DFT results

zirconium carbosulfide in R3m, No. 160 / WC (remark: doubtful: the average over energy may be far from the value at the Fermi level itself, and can even change the other way) / density of states within about 0.2 eV of the Fermi level: 0.119 states/eV per atom
SeF4 in P21, at 1 GPa / rVV10 / lowest optical phonon at the zone centre (negative if imaginary): 28.87 cm⁻¹
RuNiGaMg in Pmmm, No. 47 / DFT-HSE06 / volume: 13.3 Å³ per atom
TaNi6Tl in P4/mmm, No. 123 / DFT-PBEsol / bulk modulus: 202 GPa
Ti3AlC in Pm-3m, No. 221, uniaxial strain ∥ [110]: +2.25%, transverse dimensions constant / DFT-PBEsol / lowest optical phonon at the zone centre (negative if imaginary): 217.9 cm⁻¹
BaSr2CaSe4 in Cmmm, No. 65 / DFT-PBEsol / volume: 29.8 Å³ per atom
Mo2AsP in Pmn21 / DFT-r2SCAN / electron-phonon coupling constant λ: 0.462 / electrons' mean free path at 300 K: 3.732 nm
LaO2 in Immm, No. 71 / DFT-HSE06 / computed band gap: 4.58 eV
copper(I) hexafluorophosphate in Fm-3m, No. 225 / DFT-PBEsol / density: 3.098 g/cm³ / mean distance to the nearest neighbour: 1.704 Å / lattice constant a: 7.646 Å / mean distance from the Cu site to its 6 nearest neighbours: 2.188 Å
wurtzite ZnTe in P63mc, +3.6% shear strain between [1-100] and [11-20] / DFT-PBEsol / energy relative to the unstrained cell: 2.650 meV/atom / shear stress: 0.841 GPa
LaYO2 in R-3m, No. 166, under an applied pressure of 1.5 GPa / DFT-HSE06 / volume: 20.5 Å³ per atom
Ag2Pd3Zn in P4/mmm, No. 123 / r²SCAN+SOC / volume: 15.3 Å³ per atom
ScZrTi2Bi2 in I4mm, No. 107 / TM / density of states within about 0.2 eV of the Fermi level: 0.814 states/eV per atom
Ta10VMo in C2/m, No. 12 / PET-OMat-S (machine-learned potential) / volume: 17.7 Å³ per atom
Mg2AgSb in Fm-3m, No. 225 / DFT (LDA) / volume: 20.1 Å³ per atom
MgSc2O4 in R3m, No. 160 / PET-OMat-S (machine-learned potential) / shear modulus (Hill average): 54.37 GPa / Young's modulus (Hill average): 144.7 GPa / elastic constant C11: 244.7 GPa / elastic constant C12: 108.7 GPa / elastic constant C13: 86.00 GPa / elastic constant C33: 233.7 GPa
ScTaO4 in C2/c, -3.6% biaxial strain in the (001) plane, other dimensions held / DFT-r2SCAN / lowest optical phonon at the zone centre (negative if imaginary): 56.03 cm⁻¹
GaAl2P2As in P3m1, No. 156, uniaxial [11-20] strain of +2% / DFT-HSE06 / computed smallest direct gap: 2.342 eV
Zr4RuCu in Cmmm, No. 65, -0.5% biaxial strain parallel to (100) / PBEsol+DMFT / computed band gap: 0.00 eV
AsCrF6 in R-3, No. 148 / DFT-HSE06 / net magnetic moment: 0.38 μB per atom
Nb3Mo3CuAl in R3, No. 146 / BEEF-vdW / volume: 16.2 Å³ per atom
B8 magnesium telluride, -1.5% biaxial strain parallel to (11-20) / DFT-r2SCAN / energy relative to the unstrained cell: 3.606 meV/atom / mean in-plane stress, positive in tension: -1.481 GPa
Y3PTe2 in P-3m1 / DFT-PBEsol / density of states within about 0.2 eV of the Fermi level: 0.452 states/eV per atom / shear modulus (Hill average): 40.62 GPa / Young's modulus (Hill average): 103.0 GPa / elastic constant C11: 127.4 GPa / elastic constant C12: 35.92 GPa / elastic constant C13: 58.74 GPa
Zn2SnSiAs4 in I-42m, No. 121, under an applied pressure of 0.5 GPa / MACE-MPA-0 (machine-learned potential) (remark: without LO-TO splitting) / highest zone-center phonon frequency: 371 cm⁻¹